r²SCAN+SOC gives TaTiGe2Si2 [Amm2] a mean atomic volume of 15 Å3/atom.